Task: estimate the DFT-r2SCAN result for Ga2Ni2TaSc (space group Pmc2_1).
Answer: formation enthalpy -0.50 eV atom⁻¹

Task: estimate the WC result for WTeO6 (space group P4/mmm) (remark: doubtful: it includes the strain energy of another functional's geometry).
Answer: formation enthalpy -1.38 eV atom⁻¹

Q: What does DFT-PBEsol give for Pd5Pt3Si4 (space group P3m1)?
A: The formation enthalpy is -0.65 eV atom⁻¹.

Q: What does DFT (LDA) give for Ge3HfF10 (space group Pmmm) (remark: doubtful: it includes the strain energy of another functional's geometry)?
A: The formation enthalpy is -2.63 eV atom⁻¹.

Q: What does SevenNet-0 (machine-learned potential) give for Zn5Se2Te3 (space group Cm)?
A: The formation enthalpy is -0.57 eV atom⁻¹.

Q: What does SevenNet-l3i5 (machine-learned potential) give for Na5In3O4 (space group Pmm2)?
A: The formation enthalpy is -1.03 eV atom⁻¹.

Task: estimate the DFT-PBEsol result for cubic Ba2BiTaO6 (space group Fm-3m).
Answer: formation enthalpy -2.61 eV atom⁻¹

Task: estimate the DFT (LDA) result for ZnMg2Cd2Te5 (space group R3m).
Answer: formation enthalpy -0.55 eV atom⁻¹

Q: What does DFT-PBE give for In2GeSiO7 (space group Cm)?
A: The formation enthalpy is -1.93 eV atom⁻¹.

Task: estimate the DFT-PBE result for ZnCd3S4 (space group P3m1).
Answer: formation enthalpy -0.65 eV atom⁻¹

Q: What does DFT-PBE give for OsMn2C2 (space group P4/mbm)?
A: The formation enthalpy is 0.41 eV atom⁻¹.

Task: estimate the DFT-r2SCAN result for GeSb (space group P63/mmc) (remark: doubtful: it includes the strain energy of another functional's geometry).
Answer: formation enthalpy 0.25 eV atom⁻¹